Computed values

When SmScHgTl (F-43m) is calculated with DFT-r2SCAN, the μ_Sm (excl. 4f moments) is 0.15 Bohr magnetons, the μ_Sc (excl. 4f moments) is 0.41 Bohr magnetons and the μ_Hg (excl. 4f moments) is 0.04 Bohr magnetons. When Sm<sub>3</sub>DyHo<sub>4</sub> (Pmn2<sub>1</sub>) is calculated with DFT-r2SCAN, the μ_Dy (excl. 4f moments) is 0.34 Bohr magnetons.